Computed values

## orthoferrite FeO3Yb
HSE06+D3 results
formation energy from the elements: -2.68 eV per atom

## 2H-S2Sn
hybrid DFT (HSE06) results
formation energy from the elements: -0.44 eV per atom
experiment: formation enthalpy = -0.511 eV/atom (CdI2 type)

## Cs2O12TeW3 (P6_3, hexagonal)
DFT (r2SCAN) results
formation energy from the elements: -2.20 eV per atom

## spinel Fe2MnO4
revPBE+D3 results
remark: D3 may have made this false
formation energy from the elements: -1.33 eV per atom
experiment: formation enthalpy = -1229 kJ/mol, or -1.8194 eV/atom (298 K)

## PbSiO3 (P2/c)
vdW-DF3-opt2 results
formation energy from the elements: -2.30 eV per atom
experiment: formation enthalpy = -273.83 kcal/mol (alamosite)

## S3Th2 (Pnma, orthorhombic)
r²SCAN+rVV10, corrected for spin-orbit coupling results
formation energy from the elements: -2.25 eV per atom
experiment: formation enthalpy = -258.6 kcal/mol (298 K, solution calorimetry)

## hexagonal O10P4
RPBE results
formation energy from the elements: -1.81 eV per atom
experiment: formation enthalpy = -2.209 eV/atom (hexagonal (H form), 298 K)

## braunite (Mn7O12Si)
r²SCAN0 results
formation energy from the elements: -2.27 eV per atom
experiment: formation enthalpy = -4260 kJ/mol (braunite, 298.15 K)

## C15 LuRh2
BLYP results
formation energy from the elements: -0.79 eV per atom

## Be2O4Si (R-3, rhombohedral)
DFT (PBE) results
formation energy from the elements: -2.75 eV per atom
experiment: formation enthalpy = -2159 kJ/mol (298 K)

## B3 BeTe
SCAN results
formation energy from the elements: -0.44 eV per atom

## K2Se6Sn2Zn (P4/ncc, tetragonal)
DFT (PBEsol) results
formation energy from the elements: -0.69 eV per atom

## A15 IrTi3 (Pm-3n, cubic)
HSE06+D3 results
formation energy from the elements: -0.66 eV per atom

## Fe2GeO4 (Fd-3m)
r²SCAN0 results
formation energy from the elements: -1.91 eV per atom

## cubic Hf3N4 (I-43d, cubic)
vdW-DF2 results
formation energy from the elements: -1.53 eV per atom

## Bi2Ca (Cmcm, orthorhombic)
r²SCAN, corrected for spin-orbit coupling results
formation energy from the elements: -0.61 eV per atom